According to DFT-PBE, GeSi2O6 (C222) (+1% uniaxial strain along [010]) has a V/N of 15 A^3/atom.
According to PET-OMat-S (machine-learned potential), Ru2CoNi (Fm-3m, no. 225) (at 6 GPa) has a V/N of 12 A^3/atom.